Simulation summary

[r²SCAN+rVV10] a-Al2O3 with an OH site density of 7.2 sites/nm², bis(ethylbenzene)molybdenum adsorbed on a full inhibitor layer of acetylacetone (enol) (bound by Hacac + OH* → C5H7O2* + H2O; 3.6 per nm²), A = 1.11 nm² per cell (remark: not checked against measurements; crowded by its periodic images; one patch of a glass that a learned potential made; the slab has a lower form): adsorption energy for molecular (undissociated) adsorption, negative if favorable = -0.82 eV
[r²SCAN+rVV10] amorphous SiO2 with 4.1 OH per nm², pentakis(dimethylamido)tantalum adsorbed on a full inhibitor layer of acetic acid (bound by AcOH + OH* → C2H3O2* + H2O; 3.4 per nm²), 1.45 nm² cell (remark: not checked against measurements; one patch of a glass that a learned potential made; the slab has a lower form): adsorption energy for molecular (undissociated) adsorption, negative if favorable = -0.79 eV
[rev-vdW-DF2//r²SCAN+rVV10] clean W(110), trichloro(cyclopentadienyl)hafnium adsorbed on a full inhibitor layer of (dimethylamino)trimethylsilane (bound by SiMe3(NMe2) → SiC5H14N* + ½ H2; 2.0 per nm²), less one molecule per cell,, A = 1.48 nm² per cell (remark: not checked against measurements): adsorption energy for molecular (undissociated) adsorption, negative if favorable = -2.80 eV
[r²SCAN+rVV10] clean Mo(110), MoOCl4 adsorbed on a full inhibitor layer of (dimethylamino)trimethylsilane (bound by SiMe3(NMe2) → SiC5H14N* + ½ H2; 2.0 per nm²), less one molecule per cell,, A = 1.54 nm² per cell (remark: not checked against measurements): adsorption energy for molecular (undissociated) adsorption, negative if favorable = -7.22 eV
[optB88-vdW//r²SCAN+rVV10] amorphous Si3N4 with surface densities of 4.3 NH2 and 4.3 NH per nm², MoO2Cl2 adsorbed on a full inhibitor layer of phenol (bound by phenol → C6H5O* + H*; 1.7 per nm²), A = 1.16 nm² per cell (remark: not checked against measurements; one patch of a glass that a learned potential made; the slab has a lower form): adsorption energy for molecular (undissociated) adsorption, negative if favorable = -1.40 eV
[r²SCAN+rVV10] clean Ru(0001), dicarbonyl(cyclopentadienyl)(ethyl)ruthenium adsorbed on a full inhibitor layer of aniline (bound by aniline → C6H6N* + ½ H2; 1.9 per nm²), less one molecule per cell,, A = 1.57 nm² per cell (remark: not checked against measurements): adsorption energy for molecular (undissociated) adsorption, negative if favorable = -3.20 eV
[optB88-vdW//r²SCAN+rVV10] clean Cu(111), bis(cyclopentadienyl)ruthenium adsorbed on a full inhibitor layer of 3-hexyne (bound by hexyne → C6H9* + ½ H2; 2.7 per nm²), less one molecule per cell,, A = 1.48 nm² per cell (remark: not checked against measurements): adsorption energy for molecular (undissociated) adsorption, negative if favorable = -0.99 eV
[optB88-vdW//r²SCAN+rVV10] bare TiN(100), (1-ethyl-1,4-cyclohexadiene)(ethylbenzene)ruthenium adsorbed on a full inhibitor layer of pyridine (bound by pyridine → C5H4N* + ½ H2; 4.5 per nm²), 1.78 nm² cell (remark: not checked against measurements; its electronic state is in doubt): adsorption energy for molecular (undissociated) adsorption, negative if favorable = -0.79 eV
[HSE06-D3(BJ)//r²SCAN+rVV10] bare amorphous HfO2, MoO2Cl2 adsorbed, 1.19 nm² cell (remark: not checked against measurements; one patch of a glass that a learned potential made): adsorption energy for molecular (undissociated) adsorption, negative if favorable = -3.23 eV
[optB88-vdW//r²SCAN+rVV10] hydroxylated monoclinic ZrO2(-111), with 4.5 bridging OH per nm², RuO4 adsorbed, 1.33 nm² cell (remark: not checked against measurements; includes a rearrangement of the surface): adsorption energy for molecular (undissociated) adsorption, negative if favorable = -1.22 eV
[optB88-vdW//r²SCAN+rVV10] amorphous TiO2 with 4.1 OH per nm², tetrakis(dimethylamido)hafnium adsorbed on a full inhibitor layer of butylphosphonic acid (bound by BuPO3H2 + OH* → PC4H10O3* + H2O; 3.4 per nm²), less one molecule per cell,, 1.46 nm² cell (remark: not checked against measurements; a better pose may have been missed; one patch of a glass that a learned potential made; the adsorbed precursor has a lower state, perhaps behind a barrier; the reference layer relaxed to a lower form): adsorption energy for molecular (undissociated) adsorption, negative if favorable = -1.02 eV
[optB88-vdW//r²SCAN+rVV10] Si(100)-(2×1), with one H on each dimer atom, SiH3Cl adsorbed, 1.18 nm² cell (remark: not checked against measurements): adsorption energy for molecular (undissociated) adsorption, negative if favorable = -0.34 eV